Computed values

[harmonic transition-state theory on rev-vdW-DF2] dissociation of Ti(HN(CH₃)₂)(NH)* into Ti(NH)* and HN(CH₃)₂* on N/Ti-terminated TiN(100) (remark: this method missed its lab check on barriers): log10 of the forward rate constant in s⁻¹ (200 °C) = 2.9, log10 of the forward rate constant in s⁻¹ (300 °C) = 4.5, log10 of the forward rate constant in s⁻¹ (400 °C) = 5.7, log10 of the backward rate constant in s⁻¹ (300 °C, per site at unit coverages) = 8.6